Computed values

the product complex of the gas-phase protolysis TaH3Cp2 + N2H4 → TaH3(NH2NH)Cp + CpH, singlet by ωB97X-D3(BJ) → r(Ta–C) of the scissile bond 4.25 Å, Mayer bond order for the tantalum–carbon bond that undergoes cleavage in the reaction 0.00, r(H–N) of the scissile bond 2.93 Å, Mayer bond order for the hydrogen–nitrogen bond that undergoes cleavage in the reaction 0.00, r(Ta–N) for the bond made in the reaction 1.99 Å, Ta–N Mayer BO (bond made in the reaction) 1.52